DFT results

- Y4FeAs4O [Pmmn]: r²SCAN+rVV10 formation enthalpy -1.76 eV/atom
- HfTaW₂ [R3m]: DFT (r2SCAN) formation enthalpy -0.12 eV/atom
- LaGeNbSe₅ [P1]: r²SCAN+rVV10 formation enthalpy -1.15 eV/atom
- Mn₅AgGe₄ [R3̄]: DFT (r2SCAN) formation enthalpy -0.09 eV/atom
- ZrRuO₄ [P2₁/c]: DFT (r2SCAN) formation enthalpy -2.35 eV/atom
- CaVSi₂O₆ [C2/c]: r²SCAN+U formation enthalpy -3.07 eV/atom
- Pt3CTe [I4/mmm]: r²SCAN+rVV10 formation enthalpy 0.41 eV/atom
- Ba2CrRuO6 [P63mc]: DFT (r2SCAN) formation enthalpy -2.35 eV/atom